Calculated properties

MACE-MPA-0 (machine-learned potential) run on InTaO₂ (R3̄m, #166) finished: volume = 14.4 Å³/atom
PBEsol run on BiZnRb (P6̄m2, #187) (remark: without LO-TO splitting) finished: top optical phonon = 170 cm-1
PBEsol run on Ca4Sn2Te3Se3 (C2/m) (remark: doubtful: it relaxed to a cell whose proportions differ from the given one's by over 8%) finished: bulk modulus = 46 GPa
LDA run on SnBaTe₂ (P4/mmm, #123) (remark: doubtful: the cell and its end members may not have kept one structure) finished: energy of mixing from SnTe and BaTe in the Fm-3m structure = 102.5 meV/atom